hexagonal Ag1 Al2 Au1 Ti2 (P-6m2) / DFT (PBEsol) / cell volume per atom 16.0 Å^3/atom
ZrRu2Sn (Fm-3m) / PET-OMat-S (machine-learned potential) / cell volume per atom 16.9 Å^3/atom